Simulation summary

* 3R-tungsten disulfide, -1% biaxial strain in the (10-10) plane: SevenNet-l3i5+D3(BJ) (machine-learned potential) energy relative to the unstrained cell 1.332 meV/atom, mean in-plane stress, positive in tension -1.264 GPa
* InSbTe3, sheet, +2% uniaxial strain along a shortest lattice vector: GGA-PBE energy relative to the unstrained cell 0.683 meV/atom, uniaxial stress, positive in tension 0.469 N/m
* Zn5SSe3Te (Imm2, No. 44), +1.6% biaxial strain in the (001) plane: GGA-PBE energy relative to the unstrained cell 2.720 meV/atom, mean in-plane stress, positive in tension 1.121 GPa
* W2Mo2SeS7 (Cm), +3% biaxial strain in the (100) plane, other dimensions held: PBE+D3(BJ) energy relative to the unstrained cell 25.87 meV/atom, mean in-plane stress, positive in tension 7.632 GPa
* SiGe (Cm, No. 8), -1% biaxial strain in the (010) plane: Tersoff (force field) energy relative to the unstrained cell 2.541 meV/atom, mean in-plane stress, positive in tension -1.954 GPa
* Si2GeO6 (C2, No. 5), -0.8% biaxial strain in the (010) plane: GGA-PBE energy relative to the unstrained cell 0.559 meV/atom, mean in-plane stress, positive in tension -0.838 GPa
* α-cesium tin iodide (Pm-3m, No. 221), +2% uniaxial strain along [001]: GGA-PBEsol (remark: doubtful) energy relative to the unstrained cell 2.295 meV/atom
* W2S3Se, 2D form, +3% uniaxial strain along a shortest lattice vector, other dimensions held: PET-OMat-S (machine-learned potential) energy relative to the unstrained cell 10.18 meV/atom, uniaxial stress, positive in tension 3.518 N/m